First-principles data

| formula | symmetry | system | method | remark | result |
|---|---|---|---|---|---|
| Ge₂SiC | P4̄m2 | (001)-plane biaxial strain: +2% | DFT-PBEsol | - | density of states within about 0.2 eV of the Fermi level 0.069 states/eV per atom; energy relative to the unstrained cell 7.462 meV/atom; mean in-plane stress, positive in tension 3.779 GPa |
| Ti2W5 | Fmmm | -0.75% uniaxial strain along [001] | DFT-PBE | - | density of states within about 0.2 eV of the Fermi level 0.874 states/eV per atom |
| ScNbS₄ | P6̄m2 | - | PBE+D3(BJ) | - | density of states within about 0.2 eV of the Fermi level 0.620 states/eV per atom |
| KTiPCl | R3m | - | DFT-PBEsol | doubtful | density of states within about 0.2 eV of the Fermi level 0.477 states/eV per atom; spin polarisation near the Fermi level 85.00 % |
| SnCdTe₂ | C2/m | constrained to the SnGeTe₂ lattice | DFT-PBE | - | density of states within about 0.2 eV of the Fermi level 0.260 states/eV per atom; mean Fermi velocity 5.983 10⁵ m/s |
| SnWS₂Se₂ | P2/m | - | DFT-PBEsol | - | density of states within about 0.2 eV of the Fermi level 0.409 states/eV per atom |
| Re4Ag | I4/mmm | - | DFT-PBE | - | density of states within about 0.2 eV of the Fermi level 1.001 states/eV per atom |
| FeCo2Pt | C2/m | - | SCAN | - | density of states within about 0.2 eV of the Fermi level 0.655 states/eV per atom; mean Fermi velocity 4.358 10⁵ m/s; spin polarisation near the Fermi level -52.71 %; largest spin moment on one atom 3.062 μB |
| NaSn₂As₂ | R3̄m | - | DFT (LDA) | - | density of states within about 0.2 eV of the Fermi level 0.331 states/eV per atom |
| Ni₃Sn₂Bi₂ | Cm | +2% axial strain in the [100] direction | r²SCAN+rVV10 | - | density of states within about 0.2 eV of the Fermi level 0.417 states/eV per atom |
| Nb3V3GaGe | R3 | - | DFT-PBE | - | density of states within about 0.2 eV of the Fermi level 1.648 states/eV per atom |
| WMn₂Sn | Fm3̄m | (001)-plane biaxial strain: +3.6% | DFT (r2SCAN) | doubtful | density of states within about 0.2 eV of the Fermi level 0.228 states/eV per atom |
| L12 NbRu3 | Pm-3m | -2.4% biaxial strain in the (001) plane | PBE+D3(BJ) | - | density of states within about 0.2 eV of the Fermi level 1.093 states/eV per atom; mean Fermi velocity 4.831 10⁵ m/s; energy relative to the unstrained cell 21.32 meV/atom; mean in-plane stress, positive in tension -10.32 GPa |
| Cr3Mn3Zn2C2 | P-4m2 | - | DFT-PBEsol | - | density of states within about 0.2 eV of the Fermi level 0.902 states/eV per atom; spin polarisation near the Fermi level 20.72 %; largest spin moment on one atom 2.354 μB |
| gamma′-tetranickel nitride | - | - | WC | - | density of states within about 0.2 eV of the Fermi level 1.618 states/eV per atom; spin polarisation near the Fermi level -48.37 %; largest spin moment on one atom 0.634 μB |
| RuCoNi₂ | Cc | - | DFT-PBE | - | density of states within about 0.2 eV of the Fermi level 1.453 states/eV per atom; spin polarisation near the Fermi level -32.08 %; largest spin moment on one atom 1.620 μB |